DFT results

[r2SCAN+rVV10] methyl-terminated OSG (SiCOH) with Me/Si ≈ 0.67 (Si₂₇C₁₈O₄₅H₅₄ cell), reaction Si-CH3 + NH3 → Si-NH2 + CH4 of one molecule with one Si-CH3 bond, pre-reactive complex, one typical scissile bond (1.84 Å), attack at Si bearing 3 O and 1 C, leaving-group C attached to 3 H and 1 Si at 109°, 111° and 113° to the scissile bond (remark: the glass is a bond-switching model): Bader atomic charge Q of the attacked silicon centre = 3.15 e, partial charge (Bader) on the leaving C = -0.78 e, net atomic charge of the molecule's N from Bader analysis = -1.20 e, atoms-in-molecules (AIM) net charge of the transferred hydrogen = 0.42 e